Calculated properties

[RPBE] Mg diffusion along the coincident-site Ir(111)/SiO2(0001) heterointerface (O-terminated α-quartz SiO2), matched at 13:4 surface cells, rotated by 13.9°, SiO2 strained by -0.4% and -0.4% (remark: the same calculation in r2SCAN missed its lab check; an idealized interface): excess energy of Mg on a substitutional site over the most favorable Mg configuration there = 0.11 eV, energy of the Mg_Ir–v_Ir pair above the most favourable Mg configuration there = 0.00 eV
[RPBE] interphase-boundary diffusion of Mg along coincidence-matched Rh(111)/Al-terminated α-Al2O3(0001), matched at 3:1 surface cells, rotated by 30°, Al2O3 strained by -2.2% and -2.2% (remark: the same calculation in r2SCAN missed its lab check; an idealized interface; the cell's two interfaces act on each other across the thin layer): excess energy of Mg on a substitutional site over the most favorable Mg configuration there = 0.11 eV, energy of the Mg_Rh–v_Rh pair above the most favourable Mg configuration there = 0.00 eV, interstitial or interstitialcy Mg defect energy, with the most stable Mg state there as zero = 0.98 eV